Calculated properties

Crystal & Case & Theory & Remark & Result \\
\hline
Si(111) with one H on each top Si atom & etch step (*Si)3SiF + F(g) → (*Si)2SiF2 + *Si• (F• breaking the Si-Si back bond), simulation cell with a 1.15 nm² cross-section parallel to the surface & r2SCAN+rVV10 & - & new silicon–fluorine bond length in the product 1.61 Å \\
amorphous SiO₂ with a surface OH density of 4.1 nm⁻² & etch step (*O)3SiF + ClF3(g) → (*O)2SiF2 + *OClF2 (ClF3 breaking the Si-O back bond), reacting Si: initial d(Si-F) = 1.59 Å, d(Si-O) = 1.60, 1.61, 1.63 Å, 1.63 Å bond broken, 1.45 nm² supercell & r2SCAN+rVV10 & one patch of a glass that a learned potential made; one site of one small amorphous model; the reference surface relaxed to a lower form; the surface is metastable, as it has a lower form & interatomic distance between the newly bonded Si and F atoms in the product 1.57 Å; interatomic distance between the newly bonded O and Cl atoms in the product 1.72 Å \\